DFT results

[transition-state theory on rev-vdW-DF2//r²SCAN+rVV10 (no better than guessing on published processes)] clean molybdenum (110) versus OH-terminated amorphous SiO2 (4.1 OH/nm²), initial uptake of bis(ethylbenzene)molybdenum after the inhibitor ethanol (100 Pa; a layer with a one-molecule gap in each cell wherever it stays), 10 Pa precursor partial pressure (remark: this method missed its lab check on sticking probabilities; first steps on ideal surfaces, not a film's selectivity; one patch of a glass that a learned potential made; the limits are for a further step that takes 1 s or no time; the slab has a lower form; this approach missed its lab check on selectivity; uptake on Mo(110) is rough; uptake on SiO2 is rough): lower bound on the base-10 logarithm of the uptake rate on Mo(110) relative to SiO2 at 150 °C = -2.6, lower bound on the base-10 logarithm of the uptake rate on Mo(110) relative to SiO2 at 250 °C = -2.2, lower bound on the base-10 logarithm of the uptake rate on Mo(110) relative to SiO2 at 350 °C = -1.9, upper bound for the uptake rate on Mo(110) relative to that on SiO2, as log10, at 150 °C = -0.3, upper bound for the uptake rate on Mo(110) relative to that on SiO2, as log10, at 250 °C = 2.3, upper bound for the uptake rate on Mo(110) relative to that on SiO2, as log10, at 350 °C = 4.2